{"compound": "HCOOH* dissociation to HCOO* + H* at the (111) surface of molybdenum", "method": "harmonic transition-state theory on r2SCAN+rVV10//rev-vdW-DF2", "remark": "the same calculation in rev-vdW-DF2 missed its lab check on barriers", "log10 of the forward rate constant in s⁻¹ at 200 °C": 8.8, "log10 of the forward rate constant in s⁻¹ at 300 °C": 9.5, "log10 of the forward rate constant in s⁻¹ at 400 °C": 9.9, "log₁₀(k_−1/s⁻¹), reverse step, per site with θ = 1 for each reacting adsorbate, T = 300 °C": -1.9, "common logarithm of the reaction probability per molecule striking the surface from the gas at 300 °C": 0.0}
{"compound": "reaction Ru(tmm)(CO)3* → Ru(CH2C(CH)CH2)(CO)3* + H* on Ru(10-15)", "system": "tmm: trimethylenemethane", "method": "harmonic transition-state theory on r2SCAN+rVV10//rev-vdW-DF2", "remark": "the same calculation in rev-vdW-DF2 missed its lab check on barriers; it probably has a faster way to split", "log10 of the forward rate constant in s⁻¹ at 200 °C": 7.3, "log10 of the forward rate constant in s⁻¹ at 300 °C": 8.4, "log10 of the forward rate constant in s⁻¹ at 400 °C": 9.2, "log₁₀(k_−1/s⁻¹), reverse step, per site with θ = 1 for each reacting adsorbate, T = 300 °C": 0.8, "common logarithm of the reaction probability per molecule striking the surface from the gas at 300 °C": 0.0}
{"compound": "the reaction Al(C2H5)F2* → Al(C2H5)F* + F* on Al-terminated RuAl(100)", "method": "harmonic transition-state theory on optB88-vdW//rev-vdW-DF2", "remark": "the same calculation in rev-vdW-DF2 missed its lab check on barriers", "log10 of the forward rate constant in s⁻¹ at 200 °C": 2.2, "log10 of the forward rate constant in s⁻¹ at 300 °C": 4.2, "log10 of the forward rate constant in s⁻¹ at 400 °C": 5.5, "log₁₀(k_−1/s⁻¹), reverse step, per site with θ = 1 for each reacting adsorbate, T = 300 °C": 10.3, "common logarithm of the reaction probability per molecule striking the surface from the gas at 300 °C": 0.0}
{"compound": "SiBrCl(a) → SiCl(a) + Br(a) on the Si-terminated (10-12) face of NbSi2", "method": "harmonic transition-state theory on RPBE//rev-vdW-DF2", "remark": "the saddle has no imaginary mode on a rigid slab; the surface itself rearranges", "log10 of the forward rate constant in s⁻¹ at 200 °C": 9.7, "log10 of the forward rate constant in s⁻¹ at 300 °C": 10.2, "log10 of the forward rate constant in s⁻¹ at 400 °C": 10.5, "log₁₀(k_−1/s⁻¹), reverse step, per site with θ = 1 for each reacting adsorbate, T = 300 °C": 2.5}
{"compound": "CCC(ads) → C2(ads) + C(ads) on Ir(111)", "method": "harmonic transition-state theory on optB88-vdW//rev-vdW-DF2", "remark": "the same calculation in rev-vdW-DF2 missed its lab check on barriers", "log10 of the forward rate constant in s⁻¹ at 200 °C": 2.4, "log10 of the forward rate constant in s⁻¹ at 300 °C": 4.3, "log10 of the forward rate constant in s⁻¹ at 400 °C": 5.6, "log₁₀(k_−1/s⁻¹), reverse step, per site with θ = 1 for each reacting adsorbate, T = 300 °C": 1.0}
{"compound": "reaction Ti(C2H4)CpCl2* → TiCpCl2* + C2H4* on Al-terminated γ-TiAl(110)", "method": "harmonic transition-state theory on optB88-vdW//rev-vdW-DF2", "remark": "the same calculation in rev-vdW-DF2 missed its lab check on barriers", "log10 of the forward rate constant in s⁻¹ at 200 °C": 8.6, "log10 of the forward rate constant in s⁻¹ at 300 °C": 9.4, "log10 of the forward rate constant in s⁻¹ at 400 °C": 10.0, "log₁₀(k_−1/s⁻¹), reverse step, per site with θ = 1 for each reacting adsorbate, T = 300 °C": 5.9}
{"compound": "surface reaction MoI2(ads) + H(ads) → MoI(ads) + HI(ads) on Si-terminated hexagonal MoSi2(10-11)", "method": "harmonic transition-state theory on RPBE//rev-vdW-DF2", "remark": "the saddle is only one stage's, and another may be higher; DFT didn't follow the whole path", "log10 of the forward rate constant in site⁻¹ s⁻¹ at 200 °C and unit coverages": -2.2, "log10 of the forward rate constant in site⁻¹ s⁻¹ at 300 °C and unit coverages": 0.4, "log10 of the forward rate constant in site⁻¹ s⁻¹ at 400 °C and unit coverages": 2.3, "log₁₀(k_−1/s⁻¹), reverse step, per site with θ = 1 for each reacting adsorbate, T = 300 °C": 9.9}
{"compound": "dissociation of Mo(HCl)(NH)Cl4* into Mo(NH)Cl4* and HCl* on Mo/N-terminated β-Mo2N(001)", "method": "harmonic transition-state theory on optB88-vdW//rev-vdW-DF2", "remark": "the same calculation in rev-vdW-DF2 missed its lab check on barriers", "log10 of the forward rate constant in s⁻¹ at 200 °C": 6.2, "log10 of the forward rate constant in s⁻¹ at 300 °C": 7.3, "log10 of the forward rate constant in s⁻¹ at 400 °C": 8.0, "log₁₀(k_−1/s⁻¹), reverse step, per site with θ = 1 for each reacting adsorbate, T = 300 °C": -5.9}
{"compound": "decomposition of adsorbed CH2NH2 to adsorbed CH2 and adsorbed NH2 on Co/Si-terminated CoSi(100)", "method": "harmonic transition-state theory on r2SCAN+rVV10//rev-vdW-DF2", "remark": "the same calculation in rev-vdW-DF2 missed its lab check on barriers; the slab's lower magnetic state isn't used", "log10 of the forward rate constant in s⁻¹ at 200 °C": 3.7, "log10 of the forward rate constant in s⁻¹ at 300 °C": 5.5, "log10 of the forward rate constant in s⁻¹ at 400 °C": 6.8}
{"compound": "SiHCl3* dissociation to SiHCl2* + Cl* at the (211) surface of rhodium", "method": "harmonic transition-state theory on optB88-vdW//rev-vdW-DF2", "remark": "the same calculation in rev-vdW-DF2 missed its lab check on barriers; it probably has a faster way to split; the saddle is mainly another motion than the bond's breaking; further bonds break past the saddle", "log10 of the forward rate constant in s⁻¹ at 200 °C": 12.1, "log10 of the forward rate constant in s⁻¹ at 300 °C": 12.2, "log10 of the forward rate constant in s⁻¹ at 400 °C": 12.3, "log₁₀(k_−1/s⁻¹), reverse step, per site with θ = 1 for each reacting adsorbate, T = 300 °C": -3.5, "common logarithm of the reaction probability per molecule striking the surface from the gas at 300 °C": 0.0}
{"compound": "SiCl3* dissociation to SiCl2* + Cl* at the (111) surface of copper", "method": "harmonic transition-state theory on optB88-vdW//rev-vdW-DF2", "remark": "the same calculation in rev-vdW-DF2 missed its lab check on barriers", "log10 of the forward rate constant in s⁻¹ at 200 °C": 10.0, "log10 of the forward rate constant in s⁻¹ at 300 °C": 10.5, "log10 of the forward rate constant in s⁻¹ at 400 °C": 10.9, "log₁₀(k_−1/s⁻¹), reverse step, per site with θ = 1 for each reacting adsorbate, T = 300 °C": 10.3}
{"compound": "the reaction Al(CH3CH(CH2)CH3)2(CH3O)* → Al(CH3CH(CH2)CH3)2* + CH3O* on Al-terminated Al3Ta(110)", "method": "harmonic transition-state theory on optB88-vdW//rev-vdW-DF2", "remark": "the same calculation in rev-vdW-DF2 missed its lab check on barriers; a bond is so stretched that an adsorbate may be little more than its pieces", "log10 of the forward rate constant in s⁻¹ at 200 °C": 3.6, "log10 of the forward rate constant in s⁻¹ at 300 °C": 5.2, "log10 of the forward rate constant in s⁻¹ at 400 °C": 6.3}